wurtzite GaN, Rh_i, charge +3, atom: Rh with 6 N at 2.15 to 2.21 Å and 6 Ga at 2.32 to 2.76 Å, part of the defect
functional: r²SCAN
net Bader charge on Rh in the ground state: 0.74 e

Ni3Si [Pm-3m, #221], added Rh atom, on a Ni site, having kicked out the Ni atom
functional: r²SCAN
Bader charge on Rh: -0.47 e
atomic magnetic moment of rhodium: 0.07 μB
trace of the relaxation volume tensor: 22.8 Å³
shortest Rh-Si interatomic distance: 2.51 Å
shortest Rh-Ni interatomic distance: 2.54 Å

an extra Rh atom in borophosphosilicate glass with three B and two P to 14 Si, charge -1, mean over cells' lowest sites
functional: r²SCAN
remark: the glass is a bond-switching model
Bader charge of Rh: 0.14 e
total magnetisation: 0.0 μB

added Rh atom in a-As2Se3, charge +3 e, most stable site in each amorphous cell, cell-averaged
functional: r²SCAN
remark: a learned potential made the glass; the guest binds to a flaw of the glass in some cells
Bader charge of Rh: 0.18 e
total magnetisation: 0.0 μB

bare Rh(111), surface Rh atom (bonded to 9 Rh, and to Ga of the adsorbate; level with the adsorbate-free surface's top heavy atom; one of 2 alike) beside reacted GaCl3 (split into ClGa (on Rh) and 2 × Cl (on Rh)), coverage 1.01 per nm²
functional: r²SCAN on r²SCAN+rVV10 geometries
remark: other products may be lower
net Bader charge of the rhodium atom in the ground state: -0.17 e
atoms-in-molecules (AIM) charge on Rh with the core vacancy present and its charge counted: -0.26 e
spread of the Rh 3d5/2 initial-state shifts across like atoms (highest minus lowest): 0.10 eV

Ti3SiC2 [P63/mmc, #194], Rh_Ti, most stable of the symmetry-inequivalent sites
functional: r²SCAN
Bader charge on Rh: -0.19 e
atomic magnetic moment of rhodium: 0 μB
trace of the relaxation volume tensor: -2.7 Å³
shortest Rh-C interatomic distance: 2.19 Å
shortest Rh-Si interatomic distance: 2.51 Å

added Rh atom in a-La2O3, charge +1 e, most stable site in each amorphous cell, cell-averaged
functional: r²SCAN
remark: a learned potential made the glass
Bader charge of Rh: 0.43 e
total magnetisation: 0.0 μB

ordinary-density a-SiO2 from a bond-switching model, with one extra Rh atom, charge +2 e, most stable site in each amorphous cell, cell-averaged
functional: r²SCAN
remark: the glass is a bond-switching model
Bader charge of Rh: 1.13 e
total magnetisation: 1 μB

added Rh atom in a-Hf2Si2O5N2, charge -1 e, most stable site in each amorphous cell, cell-averaged
functional: r²SCAN
remark: a learned potential made the glass
Bader charge of Rh: -0.39 e
total magnetisation: 0.0 μB

W [Pm-3n, #223], Rh_i
functional: r²SCAN
Bader charge on Rh: -1.19 e
atomic magnetic moment of rhodium: 0 μB
trace of the relaxation volume tensor: 21.3 Å³
shortest Rh-W interatomic distance: 2.31 Å

added Rh atom in a-ZrO2, 0 charge state, average over supercells
functional: r²SCAN
remark: a learned potential made the glass
Q_Bader(Rh) at the initial minimum of the migration path: 0.22 e
M_tot (initial state of migration): 1 μB
nearest-neighbour distance of Rh in the initial state of migration: 2.09 Å
elastic strain energy of the glass network at the start of migration: 0.76 eV

NbAl3 [I4/mmm], Rh on Nb's site
functional: r²SCAN
Bader charge on Rh: -2.38 e
atomic magnetic moment of rhodium: 0 μB
trace of the relaxation volume tensor: -4.0 Å³
shortest Rh-Al interatomic distance: 2.51 Å

Ni2Si [Pnma], added Rh atom, having taken the site of one Ni, which it pushed off
functional: r²SCAN
Bader charge on Rh: -0.59 e
atomic magnetic moment of rhodium: 0 μB
trace of the relaxation volume tensor: 21.5 Å³
shortest Rh-Si interatomic distance: 2.37 Å
shortest Rh-Ni interatomic distance: 2.65 Å